formula, symmetry, case, method, remark, result
Ni4Au, "C2/m, no. 12", on the lattice of Pt4Au, HSE06, "doubtful: the run may have ended in a false, metastable or unconverged electronic or spin state", lowest zone-center optical phonon frequency (negative if imaginary) -97.12 cm⁻¹
RaS2, "C2/c, no. 15", -, HSE06, -, calculated lowest direct band-gap energy E_dir 2.866 eV
YZnSn2, "P4/nmm, no. 129", -, LDA, -, lowest zone-center optical phonon frequency (negative if imaginary) 52.21 cm⁻¹
KAgZn3S4, Cm, -, LDA, -, ΔHf -0.81 eV per atom